Simulation summary

formula	system	method	remark	K→H conduction valley energy at fraction 0.25 relative to the conduction band edge (undoped host) [eV]	shift on doping of the conduction valley located 0.25 of the way from K to H relative to the conduction band minimum [eV]	depth of the K hole valley below the top of the valence band in the undoped host [eV]	variation with doping of the valence-band valley depth at K below the VB maximum [eV]
chlorine-doped 2H-WSe$_2$ (P63/mmc) at a doping level of 6.7×10²⁰ atoms/cm³ (2.08% Se-site substitution)	layered bulk crystal, periodic neutral dopants, pristine r2SCAN+rVV10 cell, no SOC	LAK on r²SCAN+rVV10 geometries	not checked against measurements	0.262	0.053	0.222	-0.001